DFT results

formula; system; method; remark; hafnium 4f7/2 core-electron binding energy shift (ΔCEBE) from the same level in the substrate [eV]; Hf 4f7/2 initial-state shift vs. the substrate line [eV]; ΔBE_final(Hf 4f7/2) vs. substrate peak [eV]
am-HfO2 with a surface OH concentration of 6.7 per nm²; "surface Hf atom (bonded to 6 O, and to O of the adsorbate; 3.3 Å below the adsorbate-free surface's top heavy atom) beside intact adsorbed Si(OEt)4, coverage 0.84 per nm²"; r2SCAN ΔSCF on r2SCAN+rVV10 geometries; "its lab check passed, but had no case like this; one small patch, and a learned potential made the glass; a bond of the surface opens; less sure for a transition metal in a compound"; 0.46; 0.42; 0.04